formula & space group & system & method & calculated band gap [eV] & measured \\
\hline
BiS4Sb3Te2 & Cm & -2% uniaxial strain along [010] & HSE06+D3(BJ) & 0.92 & - \\
Mg2N2Zn & C2/m & - & hybrid DFT (HSE06) & 1.71 & - \\
AlCuZn2 & P63/mmc & - & HLE17 & 0.00 & - \\
Cd3MgSe4 & P3m1 & - & evGW0@r2SCAN & 2.06 & - \\
InP & - & +2.4% uniaxial strain along [110] & r2SCAN0 & 2.11 & unstrained InP (F-43m): band gap = 1.35 eV (300 K) \\
Br6Rb2Ti & I4/m & - & TASK & 2.10 & - \\
AuBaSi & P63/mmc & - & AM05 & 0.00 & - \\
Hf3NbC2N2 & P-6m2 & on the lattice of Hf3ZrC2N2 & hybrid DFT (HSE06) & 0.00 & - \\